DFT results

VPtTe4 (space group P2/m, No. 10) by PBE+D3(BJ) → net spin moment 0.27 μB/atom
MgCd2Se3 (space group Imm2, No. 44) by SevenNet-l3i5 (machine-learned potential) → average volume per atom 28.9 A^3/atom
Ba4HfCr3O12 (space group Cmmm, No. 65) by PBE+U → length of lattice vector a 7.980 Å, cell parameter along the b axis 16.05 Å, unit cell dimension c 4.099 Å
CaZn2 (space group P6/mmm, No. 191), (0001) plane strained biaxially by -2% by PBE → average volume per atom 21.9 A^3/atom
Cr4ZnSiC2 (space group P-6m2, No. 187), under biaxial strain of +1.6% in the (0001) plane, other dimensions fixed by PET-OMAD-S (machine-learned potential) → strain energy E_s 7.065 meV/atom, direction-averaged in-plane stress σ_ip (positive for tension) 6.457 GPa
Ba2Ni2Al (space group Fdd2, No. 43) by PBE → net spin moment 0.00 μB/atom
Fe2PBr (space group R3m, No. 160) by SevenNet-l3i5 (machine-learned potential) → lowest optical phonon frequency at Γ (imaginary shown as negative) 91.34 cm^-1
La2YScO6 (space group Amm2) by PBE (remark: doubtful: it includes the strain energy of another functional's geometry) → formation enthalpy -3.43 eV/atom
GeTi2O4 (space group Fd-3m, No. 227) by PBE → average volume per atom 12.2 A^3/atom
Hg5S4Se (space group R3m) by vdW-DF-cx → formation enthalpy -0.41 eV/atom
Ga2ScAlO6 (space group R3, No. 146), R3-ordered, unlike-pair fraction 88% by r²SCAN (remark: doubtful: it includes the strain energy of another functional's geometry) → ΔE relative to the R3 ordered structure (75% unlike pairs) 4.397 meV/atom
AuGaBi2 (space group P4/mmm) by PET-OMAD-S (machine-learned potential) → elastic constant C44 12.93 GPa, polycrystalline Poisson's ratio ν (Hill average) 0.445, longitudinal sound velocity v_l (polycrystalline) 2.625 km/s, isotropic aggregate V_S 0.828 km/s, elastic Debye temperature θ_D 97.49 K